When Zr3Ti4N7 [C2/m] (-0.8% uniaxial deformation along [001]) is calculated with PBEsol, the volume is 10 Å³/atom.
When Y2InGaO6 [P-6m2] (ε_biax = +3% in the (0001) plane) is calculated with HSE06@PBE, the calculated band gap is 3.8 eV.
When HfWCAl [R3m] is calculated with MACE-MPA-0 (machine-learned potential) (remark: without LO-TO splitting), the highest zone-center phonon frequency is 499 cm-1.
When delta-WN [P-6m2] (-1% uniaxial strain along [1-100]) is calculated with PET-OMat-S (machine-learned potential), the lowest optical phonon at the zone centre (negative if imaginary) is 326.4 cm⁻¹.
We ran PBEsol on ordered TiSi0.75Ge0.25 [Cmmm] and found that its volume is 15 Å³/atom.
When GdOs4Sn6 [I-42m] is calculated with PBE+U, the net magnetic moment is 0.0 μB/atom.
When Hf2Ag [I4/mmm] (at 6 GPa) is calculated with PBEsol, the lowest optical phonon at the zone centre (negative if imaginary) is 119.6 cm⁻¹.
We ran PBE on Pb2ZrTiO6 [Amm2] (-1% uniaxial deformation along [010]) and found that its lattice constant a is 4.016 Å, its lattice constant b is 7.948 Å, its lattice constant c is 9.056 Å, its density is 7.463 g/cm³, its mean distance to the nearest neighbour is 2.035 Å and its shortest distance from Pb to its first shell of neighbours is 2.451 Å.
We ran HSE06@PBE on Rb2SeCl3I3 [R3m] and found that its calculated band gap is 2.2 eV.
We ran PBE on TaFeSb [F-43m] (on the lattice of VFeSb) (remark: without LO-TO splitting) and found that its highest zone-center phonon frequency is 311 cm-1.
When RbLaF4 [R-3m] is calculated with PBE, the calculated smallest direct gap is 6.390 eV.
We ran LDA on Mg2MnSe3 [C2/m] (+2% biaxial strain in the (100) plane) and found that its largest spin moment on one atom is 4.602 μB.
We ran PBE on In2Ni3Sn2 [C2/m] and found that its formation energy is 0.0 eV/atom.
We ran Stillinger-Weber (force field) on Cd4SSe2Te [Pm] (ε_biax = +2.25% in the (010) plane) and found that its volume is 29 Å³/atom.
We ran MACE-MPA-0 (machine-learned potential) on BeZnS2 [P3m1] and found that its shear modulus (Hill average) is 39.08 GPa, its Young's modulus (Hill average) is 100.7 GPa, its elastic constant C11 is 128.9 GPa, its elastic constant C12 is 53.52 GPa, its elastic constant C13 is 42.69 GPa and its elastic constant C33 is 183.5 GPa.
When ordered Sc0.75Al0.25N [P4/mmm] (uniaxial strain ∥ [110]: +2.4%, transverse dimensions constant) is calculated with PBEsol (remark: doubtful), the lowest optical phonon at the zone centre (negative if imaginary) is -172.0 cm⁻¹.
We ran HSE06@PBE on a sheet of Hf3SeS5 and found that its calculated smallest direct gap is 2.691 eV.
When In4GaAsSb4 [Cm] is calculated with MACE-MPA-0 (machine-learned potential), the volume is 33 Å³/atom.
We ran rSCAN on YCl3 [P63/m] (uniaxial strain ∥ [0001]: -2.4%, transverse dimensions constant) and found that its calculated smallest direct gap is 4.416 eV.
We ran PBEsol on Al6P5As [P3m1] (pressure: 1 GPa) and found that its hole mass (harmonic mean over directions) is 0.384 m_e.
We ran PET-MAD-S 1.6 (machine-learned potential) on ZnSe [P6422] and found that its lowest optical phonon at the zone centre (negative if imaginary) is 56.12 cm⁻¹.
When NbMnFe4 [P-6m2] is calculated with PET-OMat-S (machine-learned potential), the formation energy is 0.0 eV/atom.
When anatase HfO2 is calculated with PBEsol, the lowest optical phonon at the zone centre (negative if imaginary) is 116.4 cm⁻¹.
We ran HSE06 on a sheet of MoSeTe and found that its calculated smallest direct gap is 1.806 eV.
When AgBiTa4O12 [P-1] is calculated with PBE, the mean electron effective mass is 3.94 m_e.
We ran PBEsol on In3GaSb2As2 [P-4m2] and found that its shear modulus (Hill average) is 22.69 GPa, its Young's modulus (Hill average) is 59.16 GPa, its elastic constant C11 is 80.05 GPa, its elastic constant C12 is 31.24 GPa, its elastic constant C13 is 39.24 GPa and its elastic constant C33 is 72.83 GPa.
When MnFePd3Ni3 [P4mm] (-1.5% biaxial strain in the (001) plane, other dimensions held) is calculated with r2SCAN+rVV10, the net magnetic moment is 1.3 μB/atom.
We ran LDA on a free-standing 2D crystal of MoS2 (biaxial in-plane strain ε = -1.2%) and found that its lowest optical phonon at the zone centre (negative if imaginary) is 292.8 cm⁻¹.
We ran PBEsol on NbPF [Cmmm] (-2.4% uniaxial deformation along [010]) and found that its volume is 16 Å³/atom.
When ScAlP2 [P3m1] (at 2 GPa) is calculated with PBE, the change in volume is -2.703 %.
When CsPbCl3 [Pnma] is calculated with r2SCAN, the calculated smallest direct gap is 3.898 eV.
When Ba2TiSnO6 [Amm2] (on the lattice of Pb2TiSnO6) is calculated with PBE, the mean distance to the nearest neighbour is 2.128 Å and the mean distance from the Ba site to its 8 nearest neighbours is 2.845 Å.